Calculated properties

- CdZnSeTe (0 1 0) surface (Cc, monoclinic), slab thickness = 8.6 Å: r2SCAN meta-GGA electron affinity 3.71 eV